Calculated properties

| Crystal | Symmetry | Case | Method | Remark | Result |
|---|---|---|---|---|---|
| tetragonal Ga5FeSc | P4/mmm | - | DFT (PBEsol) | - | energy of formation -0.44 eV/atom |
| tetragonal PtIr3Ge4 | P4/mmm | - | LAK | doubtful: it includes the strain energy of another functional's geometry | energy of formation 0.11 eV/atom |
| tetragonal MnCuAgSiTe4 | I-4 | - | PET-OMat-S (machine-learned potential) | - | volume 29.2 Å³/atom |
| MgSnSeO6 | P312 | - | DFT-LDA | - | shear modulus (Hill average) 65.94 GPa; Young's modulus (Hill average) 170.1 GPa; elastic constant C11 303.1 GPa; elastic constant C12 141.7 GPa; elastic constant C13 59.26 GPa |
| Ta3W2Mo | P3m1 | - | r2SCAN meta-GGA | - | resistivity times mean free path, ρλ (along c) 7.753 10⁻¹⁶ Ω m² |
| monoclinic IrN2 | P21/c | [010] axis strained by +2.4%, remaining dimensions unchanged | r2SCAN meta-GGA | without LO-TO splitting | top optical phonon 863 cm-1 |
| cubic Ta | Pm-3n | - | DFT (PBEsol) | without LO-TO splitting | top optical phonon 226 cm-1 |
| orthorhombic Ag2LaSi2 | Fmmm | - | r²SCAN+SOC | - | density of states within about 0.4 eV of the Fermi level 0.242 states/eV per atom |
| trigonal AlIn5P4As2 | P3m1 | - | WC | - | calculated band gap 0.17 eV |
| tetragonal Co2NbTaSi2 | P-4m2 | biaxially strained by -0.75% in the (001) plane | r2SCAN meta-GGA | - | volume 14.5 Å³/atom |
| rhombohedral ZrCaN2 | R-3m | biaxially strained by -0.5% in the (0001) plane | r2SCAN meta-GGA | - | volume 13.2 Å³/atom |
| cubic ordered MgTe0.75S0.25 | P-43m | - | vdW-DF2 | - | volume 33.0 Å³/atom |